Q: What does r2SCAN+rVV10 give for a surface Cu atom (bonded to O, and to O of the adsorbate; 0.6 Å below the adsorbate-free surface's top heavy atom) beside intact adsorbed MeOH on clean (111) surface of Cu2O (at a coverage of 0.81/nm²) (remark: another termination may be more stable; the surface is metastable, as it has a lower form; includes a rearrangement of the slab)?
A: The d(Cu–O) is 1.85 Å and the distance from surface Cu to the bonded O atom of the adsorbate is 1.92 Å.